First-principles data

1. (0001)-oriented hexagonal InZr3 surface [P6_3/mmc], 10.3 Å slab: DFT (r2SCAN) density of states N(E) averaged over approximately EF ± 0.2 eV 1.429 states/eV per atom
2. tetragonal B4CO4 [I-4]: hybrid DFT (HSE06) lattice parameter a 5.686 Å, unit cell dimension c 3.679 Å, ρ 3.330 g/cm3, mean NN distance 1.499 Å, shortest nearest-neighbor distance 1.492 Å
3. orthorhombic ordered SrTe2.5Se0.5 [Cmm2]: DFT (r2SCAN) formation energy per atom -0.93 eV atom⁻¹
4. monoclinic AlGaAgCuTe4 [C2]: PET-OMAD-S (machine-learned potential) formation energy referenced to the I-42m phases of Cu2GaAlTe4 and Ag2GaAlTe4 1.986 meV per atom